1. TiVO3(1 0 0) slab (P2_1/m, #11), film 9.1 angstroms in thickness: hybrid DFT (HSE06) calculated band gap 0.00 eV
2. SrHN(1 1 0) slab (I4mm, #107), film 10.6 angstroms in thickness: HLE17 calculated band gap 1.87 eV
3. FePTe(0 0 1) slab (P2_1/c, #14), film 5.5 angstroms in thickness: HISS calculated band gap 0.00 eV
4. Pt4NiAg (P4/mmm, #123): HSE03 calculated band gap 0.00 eV
5. Cu2P(1 0 0) slab (P4/nmm, #129), film 10.9 angstroms in thickness: DFT (r2SCAN) calculated band gap 0.00 eV
6. Hf2NbTe6 (C2/m, #12), 2D sheet, 2-layer stack: HISS calculated band gap 0.00 eV
7. BaPt4Al4, (101) film, about 8 Å thick (on the ordered crystal's own axes), with Zn for the outermost Al: HISS+SOC calculated band gap 0.00 eV
8. BaPdSeS (P2_1/m, #11): ωB97X calculated band gap 5.55 eV